Calculated properties

| Formula | Symmetry | Method | Result |
|---|---|---|---|
| Ca3Zr2O7 | I4/mmm, No. 139 | HSE06 | calculated smallest direct band-gap energy Eg,dir 5.09 eV |
| Rb2VO3 | Cmcm, No. 63 | derived from Berry phases for the Born charges (r2SCAN+U) | largest principal Born effective charge of V 4.33 e |